Simulation summary

| compound | space group | system | method | ΔE_f [eV per atom] | lab value |
|---|---|---|---|---|---|
| Th2RhIrP2 | Imm2 | - | r²SCAN | -1.4 | - |
| Li2LaAl4 | R-3m | - | r²SCAN | -0.3 | - |
| NaCdP | P63/mmc | - | r2SCAN+rVV10 | -0.4 | - |
| CaLaN2H | R3m | - | r2SCAN+rVV10 | -1.2 | - |
| Li2GeO3 | Cc | - | r²SCAN | -2.1 | - |
| TlYSe2 | R-3m | - | r²SCAN | -1.6 | - |
| BaMg2P2 | P-3m1 | - | r²SCAN | -1.1 | - |
| Al3B4N | P3m1 | - | r²SCAN | -0.3 | - |
| Hg3WF6 | P-31m | - | rev-vdW-DF2 | -1.9 | - |
| Hg2SbF7 | C2/m | - | r2SCAN+D4 | -2.0 | - |
| CsRb2LuF6 | P21 | - | r²SCAN | -3.6 | - |
| Li5Sb4 | I4/mmm | - | r2SCAN+rVV10 | -0.4 | - |
| Zn2ZrO4 | R-3m | - | r2SCAN+rVV10 | -2.4 | - |
| LiCa3Ag2P3 | Amm2 | - | r²SCAN | -1.0 | - |
| KCN2H | Cm | - | r²SCAN | -0.4 | - |
| Sr2CaC3S | P21 | spin polarisation off | r²SCAN | -0.8 | - |
| K8Hf4Te3F18 | P63/m | - | r²SCAN | -3.2 | - |
| Ti4InAlC2 | P-6m2 | - | r²SCAN | -0.8 | - |
| Cs2GeP2 | Ibam | - | r2SCAN+rVV10 | -0.5 | - |
| Ca3N2 | Pbcn | - | r²SCAN | -0.9 | Ca3N2 (pseudo-hexagonal): formation enthalpy -105 kcal/mol (298 K) |
| Hg3In2Te5Br2 | Amm2 | - | r2SCAN+rVV10 | -0.4 | - |
| Tl2PdCl6 | Fm-3m | - | r2SCAN+rVV10 | -1.0 | - |
| ternary skutterudite Rh2Ge3S3 | R-3 | - | r²SCAN | -0.6 | - |
| TaSeS | R3m | - | rev-vdW-DF2 | -1.0 | - |
| Ti4Mo2ZnGe | R3m | - | r²SCAN | -0.1 | - |
| BaZrSe3 | Cmc21 | - | r2SCAN+rVV10 | -1.9 | - |
| KBiS2 | P21/c | - | r2SCAN+rVV10 | -0.9 | - |
| Ag(NH3)Br | P21/m | - | r2SCAN+D4 | -0.4 | - |
| SrGaC3 | P6/mmm | - | r²SCAN | -0.3 | - |
| Th3OsIr2Sn3 | P-62m | - | GGA-PBEsol | -0.8 | - |
| Cs2Sn2O3 | Pm-3m | spin polarisation off | r2SCAN+rVV10 | -1.6 | - |
| Dy2Sc3S6 | C2/c | - | r²SCAN | -2.3 | - |